Computed values

DFT (r2SCAN) gives Al2Zn2Lu in I4/mmm a crystal density of 6.81 g/cm^3, an energy above the convex hull of competing phases of -13 meV atom⁻¹, a cohesion energy of 3.28 eV atom⁻¹ and an electronic DOS g(E_F) of 0.21 per eV per atom.
linear response in PBEsol predicts that LaCaSi4 in I-4m2 has an electron-phonon interaction constant λ of 0.46.
a learned potential, on slabs that it relaxed and DFT didn't predicts that Ru2BaGe2 in Fddd has an average surface energy of the equilibrium crystal shape from slabs relaxed with a machine-learned potential rather than DFT of 1.41 J m⁻², a fractional contribution of the dominant facet family to the Wulff surface area, using MLFF-relaxed rather than DFT-relaxed slabs of 58 %, a flatness of the equilibrium crystal shape from slabs relaxed with a machine-learning potential rather than DFT of 1.32, an equilibrium morphology elongation (slabs optimised with an ML potential, not with DFT) of 1.12 and a sphericity of the equilibrium crystal shape from slabs relaxed with a machine-learning potential rather than DFT of 0.93.
hybrid DFT (HSE06) gives CsIBr2 in R-3m a computed band gap of 2.72 eV.
a learned potential, quasi-harmonic to first order, on a structure that the potential relaxed and DFT didn't gives Rh2MgGe in Fm-3m a linear thermal expansion coefficient α_c at 300 K calculated with a machine learning interatomic potential of 11.1 10⁻⁶/K.
r²SCAN+rVV10 predicts that ZrO5C4 in P4/m has a lowest optic-mode frequency ω_opt,min of -64 cm^-1 and a highest phonon frequency at Γ with the non-analytical term correction of 1872 cm^-1.
HSE06, on the structure from r²SCAN+rVV10 predicts that nordenskiöldine (CaSnB2O6) has a high-frequency dielectric constant (HSE06) of 3.00.
r²SCAN+rVV10 predicts that BeThSi in P6_3/mmc has a heat of formation of -0.69 eV atom⁻¹.
r²SCAN+rVV10 predicts that Mg4KAs3 in R-3m has a heat of formation of -0.79 eV atom⁻¹.
r²SCAN+rVV10 predicts that Rh4YSi2 in P4_2/mnm has a largest principal value of ω_p of 5.66 eV and a plasma frequency anisotropy ω_p,max/ω_p,mid of 2.4.
DFT (r2SCAN) predicts that Ag3K3P2 in R-3m has a heat of formation of -0.41 eV atom⁻¹.
hybrid DFT (HSE06) predicts that Cu3CsSe2 in P-3m1 has a heat of formation of -0.62 eV atom⁻¹.